Formula	Symmetry	Method	Result
Er<sub>3</sub>Ag<sub>2</sub>Ga<sub>9</sub>	Immm	r2SCAN	density 8.62 g/cm³; states at Fermi level 0.401 per eV per atom
LiFe<sub>8</sub>O<sub>12</sub>	P1	r2SCAN+U	density 4.84 g/cm³; energy above competing phases 12 meV/atom